[PBE] hexagonal Ti3N4 (trititanium tetranitride) (P63/m): density = 3.38 g/cm³, cohesive energy = 6.59 eV/atom
[r²SCAN+rVV10] cubic K2B12H12 (dipotassium dodecahydrododecaborate) (Fm-3): density = 1.29 g/cm³, energy above competing phases = -98 meV/atom, cohesive energy = 4.46 eV/atom
[r²SCAN] orthorhombic CrIrO4 (Pmmm): density = 8.42 g/cm³, energy above competing phases = 19 meV/atom, cohesive energy = 5.22 eV/atom, states at Fermi level = 0.29 per eV per atom
[r²SCAN] tetragonal SrCrP (P4/nmm): density = 4.34 g/cm³, cohesive energy = 3.68 eV/atom, states at Fermi level = 0.048 per eV per atom
[r²SCAN+U] Cs2V4O11 (C2/m), no spin: density = 2.65 g/cm³
[r²SCAN] tetragonal Li4Pd2PbGe (I-42d): density = 7.07 g/cm³, energy above competing phases = -3 meV/atom, cohesive energy = 3.16 eV/atom, states at Fermi level = 0.32 per eV per atom
[r²SCAN+rVV10] inverse spinel ferrous orthotitanate (Imma): density = 4.94 g/cm³, cohesive energy = 5.93 eV/atom [expt.: Fe2TiO4 (ulvöspinel, Fd-3m): density 4.78 g/cm³]
[PBE] Li3TlI4 (Pmn21): density = 3.90 g/cm³, energy above competing phases = 31 meV/atom, cohesive energy = 2.58 eV/atom
[r²SCAN+rVV10] cubic Dy3HgC (Pm-3m): density = 10.14 g/cm³, states at Fermi level = 0.83 per eV per atom
[r²SCAN] orthorhombic Li2Pd5F12 (Immm): density = 5.05 g/cm³, energy above competing phases = 48 meV/atom, cohesive energy = 3.53 eV/atom
[PBE] Sc3CrN4 (Pm-3m): density = 4.66 g/cm³, energy above competing phases = 62 meV/atom, cohesive energy = 6.19 eV/atom
[r²SCAN] tetragonal BeP2O6 (beryllium polyphosphate) (I-42d): density = 2.53 g/cm³, energy above competing phases = -100 meV/atom, cohesive energy = 5.57 eV/atom
[r²SCAN+rVV10] orthorhombic CsRbSe (Pnma): density = 4.11 g/cm³, cohesive energy = 2.75 eV/atom
[PBE] orthorhombic Sr2MgSb2 (Cmc21), no spin: density = 4.25 g/cm³, cohesive energy = 2.96 eV/atom
[r²SCAN+U] orthorhombic CsNiFeF6 (Imma): density = 4.30 g/cm³, energy above competing phases = -18 meV/atom
[r²SCAN+D4] orthorhombic PtSeS (P212121): density = 7.80 g/cm³
[r²SCAN] TiTaV2C4 (I4/mmm): density = 7.99 g/cm³, cohesive energy = 7.22 eV/atom, states at Fermi level = 0.47 per eV per atom
[r²SCAN] beta-uranium disilicide: density = 8.83 g/cm³, cohesive energy = 5.35 eV/atom, states at Fermi level = 0.67 per eV per atom [expt.: density 9.25 g/cm³ (β, hexagonal, X-ray)]
[r²SCAN+U+rVV10] zinc-blende CoO (F-43m): density = 5.30 g/cm³, energy above competing phases = 28 meV/atom [expt.: CoO (fcc, Fm-3m): density 6.45 g/cm³]
[r²SCAN+rVV10] orthorhombic BaAgO2Cl (Cmcm): density = 4.96 g/cm³, cohesive energy = 4.12 eV/atom
[r²SCAN+rVV10] triclinic Al2SnSiSe6 (P1): density = 4.18 g/cm³, energy above competing phases = 22 meV/atom, cohesive energy = 3.93 eV/atom
[r²SCAN+rVV10] Li5CuAs2 (Pmmn): density = 3.40 g/cm³, energy above competing phases = 14 meV/atom, cohesive energy = 2.98 eV/atom
[r²SCAN] EuFe2Si2 (I4/mmm): density = 6.57 g/cm³, energy above competing phases = 24 meV/atom, cohesive energy = 4.55 eV/atom, states at Fermi level = 0.75 per eV per atom
[r²SCAN] hexagonal CePd2Al3 (P6/mmm): density = 6.63 g/cm³, cohesive energy = 4.69 eV/atom, states at Fermi level = 0.587 per eV per atom
[r²SCAN+rVV10] rhombohedral Rb3K5Be8O12 (R3): density = 3.17 g/cm³, energy above competing phases = 13 meV/atom, cohesive energy = 4.91 eV/atom
[PBE] rhombohedral CsSbF6 (caesium hexafluoroantimonate) (R-3m): density = 3.68 g/cm³, energy above competing phases = -124 meV/atom, cohesive energy = 3.86 eV/atom
[r²SCAN+U] monoclinic ZnCoMnO3 (Cc): density = 5.09 g/cm³, energy above competing phases = 16 meV/atom
[r²SCAN+rVV10] monoclinic RbRu2O4F3 (Cm): density = 4.86 g/cm³, energy above competing phases = 81 meV/atom, cohesive energy = 4.50 eV/atom
[r²SCAN] monoclinic Cd2CoVO5 (Cc): density = 6.38 g/cm³, energy above competing phases = 101 meV/atom, cohesive energy = 4.50 eV/atom
[r²SCAN+D4] orthorhombic AlH2(BH4) (Pban): density = 1.27 g/cm³, energy above competing phases = 169 meV/atom
[r²SCAN] cubic perovskite BaGeO3 (Pm-3m): density = 7.13 g/cm³, cohesive energy = 5.19 eV/atom [expt.: BaGeO3 (hexagonal): density 4.73 g/cm³]
[r²SCAN] tetragonal ScZrSn4 (I41md): density = 7.24 g/cm³, energy above competing phases = 4 meV/atom, cohesive energy = 4.24 eV/atom, states at Fermi level = 0.34 per eV per atom